Computed values

We ran LAK on r2SCAN geometries on an O atom (bonded to 1 In, 1 Ga and 1 Zn; 3.66 Å from the defect) at interstitial H (charge -1; as H on metal; nearest metals In at 1.8 Å, Ga at 2.7 Å, Zn at 2.9 Å, Ga at 2.9 Å and In at 2.9 Å) in amorphous InGaZnO4 (cooled at 3 K/ps) (remark: such values missed their lab check; a learned potential made the glass; usually not the lowest form at this charge; includes a lasting rearrangement of the glass) and found that its C_Q (e²qQ/h) of ¹⁷O is 5.47 MHz.